With DFT-PBEsol, we obtain for a neutral Sn interstitial in Sn6Ge9Si (Cm) (32-atom cell, from the pure elements) (remark: doubtful: it relaxed to a cell whose proportions differ from the given one's by over 8%) a formation energy of 1.47 eV.